Calculated properties

When B2 O6 Pb1 Sn1 [R-3] is calculated with HSEsol, the CBM effective mass is 0.50 m₀. We ran r²SCAN on a 2D form of tin sulfide (SnS₂) (in-plane strain: -2.4%, biaxial) and found that its CBM effective mass is 0.37 m₀. We ran LDA on CaSn2S3 [P-3m1] and found that its CBM effective mass is 0.20 m₀. We ran PBEsol on tantalum oxide (TaO₂) [I4₁/a] and found that its CBM effective mass is 1.52 m₀. When CSe2 [P42/mnm] (+2.25% shear strain between [110] and [001]) is calculated with HSEsol, the CBM effective mass is 1.20 m₀. When In1 Na4 S8 Sc1 Y2 [C2/m] is calculated with HSE06, the CBM effective mass is 0.30 m₀. We ran HLE17 on Ge1 Pd3 Si2 Ti3 [Imm2] (remark: doubtful) and found that its CBM effective mass is 1.10 m₀. When zircon-type LuVO₄ (under biaxial strain of +3% in the (001) plane) is calculated with r²SCAN, the CBM effective mass is 1.21 m₀. We ran HSE06 on Mg2ZnHgSSe3 [Pm] (at 2 GPa) and found that its CBM effective mass is 0.15 m₀. When copper cadmium gallium sulfide (CuCdGaS₃) [Cm] (P1 chemical order, 57% hetero-pairs) is calculated with AM05, the CBM effective mass is 0.12 m₀. When Hf1 O4 Si1 [Cmmm] (under biaxial strain of +1.2% in the (010) plane) is calculated with r²SCAN, the CBM effective mass is 0.53 m₀. We ran r²SCAN on ordered ZnSn₀.₇₅Si₀.₂₅P₂ [C2] (under biaxial strain of -1.2% in the (001) plane) (remark: doubtful) and found that its CBM effective mass is 0.34 m₀. When Al2 As5 Ga2 In3 P2 [Cm] is calculated with PBEsol, the CBM effective mass is 0.05 m₀. When S2 Sb2 Se1 [R3m] is calculated with vdW-DF, the CBM effective mass is 0.21 m₀. When lead tin titanium oxide (Pb₃SnTi₂O₉) [Pm] is calculated with LDA (remark: doubtful), the CBM effective mass is 2.48 m₀. We ran TASK on rock salt ZnO and found that its CBM effective mass is 0.24 m₀. Measurements on ZnO (hexagonal, P63mc) find an electron mass of 0.27 m_e (300 K). We ran PBEsol on Pb7 Se3 Te4 [R3m] (remark: doubtful) and found that its CBM effective mass is 0.12 m₀. When Hg3 Pb1 S1 Te3 [Pmm2] is calculated with r²SCAN (remark: doubtful), the CBM effective mass is 0.27 m₀. When SrBi2O4 [C2/m] is calculated with rev-vdW-DF2, the CBM effective mass is 0.45 m₀. When Ca2 O7 P2 [C2/m] is calculated with PBEsol, the CBM effective mass is 0.51 m₀. When B2 SrO is calculated with HSE06, the CBM effective mass is 0.50 m₀. Measurements on SrO (Fm-3m) find an electron mass of 0.77 m_e (polaron, Hall mobility). We ran r²SCAN on B2 O6 Pb1 Sr1 [R-3] and found that its CBM effective mass is 0.85 m₀. When Ni1 O3 Se1 [Pnma] (-4.5% (001) biaxial strain, out-of-plane dimension fixed) is calculated with HSE06 (remark: not the ground state), the CBM effective mass is 1.04 m₀. When Al1 Na1 S4 Si1 [I-4] (fixed AgAlSiS₄ cell) is calculated with MS0, the CBM effective mass is 0.69 m₀. We ran r²SCAN on ordered Si₀.₃₇₅Ge₀.₆₂₅O₂ [P1] (pressurized to 1.5 GPa) and found that its CBM effective mass is 0.45 m₀. We ran HSE06 on As1 Cs1 H1 [C2/m] and found that its CBM effective mass is 0.44 m₀. When Bi2 Ge1 O5 [Cmc2₁] (+2% (100) biaxial strain, out-of-plane dimension fixed) is calculated with PBEsol, the CBM effective mass is 0.47 m₀. We ran TASK on potassium magnesium bismuth iodide (KMgBiI₆) [P312] (pressurized to 3 GPa) and found that its CBM effective mass is 0.86 m₀. We ran MGGAC on cadmium titanium oxide (Cd₆TiO₈) [Fm-3m] (pressurized to 6 GPa) and found that its CBM effective mass is 0.25 m₀. When C10H24P2O4 [C2/m] (-1% uniaxial strain along [001]) is calculated with r2SCAN+D3(BJ), the CBM effective mass is 1.99 m₀. We ran PBEsol on In2Al3P5 [R3m] (-0.75% biaxial strain in the (10-10) plane) and found that its CBM effective mass is 0.36 m₀. When C₂₆H₁₈N₄Ni [Cmc2₁] is calculated with r²SCAN, the CBM effective mass is 2.15 m₀.